First-principles data

Ga6P5As [P31m], Ge substituting for P (site 1 of 2), 1 in 15
functional: r²SCAN
remark: doubtful
substitution energy: 1.8 eV

CaSn2S3 [I4/mmm], (110) surface, 11.4 Å film
functional: rev-vdW-DF2
remark: doubtful: it includes the strain energy of another functional's geometry
γ_surf: 0.3 J m-2

Zn₂Mg₃ [#71]
functional: GGA-PBEsol
density of states within about 0.2 eV of the Fermi energy: 0.315 states/eV per atom
shear modulus (VRH average): 27.28 GPa
isotropic Young's modulus in the Voigt–Reuss–Hill (VRH) scheme: 69.49 GPa
ν_VRH: 0.274
polycrystalline P-wave velocity: 4.950 km s⁻¹
speed of sound (shear waves, polycrystal): 2.764 km s⁻¹

La₃NPSb(110) surface [#11], 11.5 Å thick
functional: r²SCAN
γ_surf: 0.8 J m-2